## PtNi2 [I4/mmm]
GGA-PBE results
near-Fermi-level density of states (DOS, window half-width ≈ 0.2 eV): 1.400 states/eV per atom
average vF: 3.086 10⁵ m/s
spin polarization ratio near the Fermi energy: -67.28 %
largest single-site spin moment (m_max): 0.682 μB

## monoclinic B3Ir2 [C2/m]
optB88-vdW results
near-Fermi-level density of states (DOS, window half-width ≈ 0.2 eV): 0.311 states/eV per atom

## trigonal AuPdSn2(11-20) surface [P-3m1], 4.2 Å film
GGA-PBE results
near-Fermi-level density of states (DOS, window half-width ≈ 0.2 eV): 0.376 states/eV per atom

## trigonal CrHf2N3(10-10) surface [P-3m1], 8.2 Å film
RPBE results
near-Fermi-level density of states (DOS, window half-width ≈ 0.2 eV): 0.354 states/eV per atom
spin polarization ratio near the Fermi energy: 30.22 %
largest single-site spin moment (m_max): 2.293 μB

## hexagonal CTi [P63/mmc]
GGA-PBE results
near-Fermi-level density of states (DOS, window half-width ≈ 0.2 eV): 0.128 states/eV per atom

## CuZr2 [I4/mmm], (110) surface, 6.8 Å film
MS2 results
near-Fermi-level density of states (DOS, window half-width ≈ 0.2 eV): 1.289 states/eV per atom

## cubic NiSi2(111) surface [Fm-3m], 12.6 Å film
GGA-PBEsol results
near-Fermi-level density of states (DOS, window half-width ≈ 0.2 eV): 0.318 states/eV per atom

## monoclinic Pt2SSe3 [Pm]
rev-vdW-DF2 results
near-Fermi-level density of states (DOS, window half-width ≈ 0.2 eV): 0.235 states/eV per atom

## trigonal As2Cd2Eu(0001) surface [P-3m1], 21.3 Å film
GGA-PBEsol results
remark: doubtful
near-Fermi-level density of states (DOS, window half-width ≈ 0.2 eV): 0.280 states/eV per atom
spin polarization ratio near the Fermi energy: 88.13 %

## MnP-type PdSi [Pnma], (100) surface, 11.1 Å film
r²SCAN results
near-Fermi-level density of states (DOS, window half-width ≈ 0.2 eV): 0.359 states/eV per atom

## trigonal Al2Cu(0001) surface [P-3m1], 18.7 Å film
GGA-PBE results
near-Fermi-level density of states (DOS, window half-width ≈ 0.2 eV): 0.392 states/eV per atom

## orthorhombic MoNb(010) surface [Cmmm], 13.6 Å film
LDA results
near-Fermi-level density of states (DOS, window half-width ≈ 0.2 eV): 0.798 states/eV per atom

## monoclinic Fe3Ni2(100) surface [C2/m], 17.0 Å film
GGA-PBEsol results
near-Fermi-level density of states (DOS, window half-width ≈ 0.2 eV): 1.096 states/eV per atom
spin polarization ratio near the Fermi energy: -50.76 %
largest single-site spin moment (m_max): 2.617 μB

## tetragonal Be2CaGe2(100) surface [P4/nmm], 12.1 Å film
PBEsol+D3(BJ) results
near-Fermi-level density of states (DOS, window half-width ≈ 0.2 eV): 0.210 states/eV per atom

## NiAl2 [Immm], (001) surface, 4.0 Å film
GGA-PBEsol results
near-Fermi-level density of states (DOS, window half-width ≈ 0.2 eV): 0.755 states/eV per atom

## monoclinic S4SnV [P2/m]
optB88-vdW results
near-Fermi-level density of states (DOS, window half-width ≈ 0.2 eV): 0.464 states/eV per atom
spin polarization ratio near the Fermi energy: 56.61 %
largest single-site spin moment (m_max): 0.769 μB